Computed values

crystal  space group  case  functional  remark  result
Ni<sub>2</sub>Si (dinickel silicide)  No. 62  cleavage fracture on (001) planes, isostructural with Co<sub>2</sub>Si, with b the shortest axis and c the longest  DFT-r2SCAN  this method missed its lab check; leaves out plastic flow and lattice trapping  Griffith K_Ic for the least tough crack-front direction 1.01 MPa m^0.5; mode I critical stress intensity factor from the Griffith criterion, maximized over crack-front directions 1.06 MPa m^0.5
CuAl<sub>2</sub> (copper dialuminide)  No. 140  cleavage fracture on (001) planes, C16-structured  DFT-r2SCAN  this method missed its lab check; leaves out plastic flow and lattice trapping  mode I Griffith fracture toughness 0.65 MPa m^0.5